[r2SCAN] Na2OsO5(O2) in P21: total spin moment (SOC included) = 2.00 μB per formula unit
[r2SCAN] Ti3PdO in Cmcm: average Bader volume of Ti = 11.3 Å^3, average Bader volume of Pd = 24.2 Å^3, average Bader volume of O = 10.0 Å^3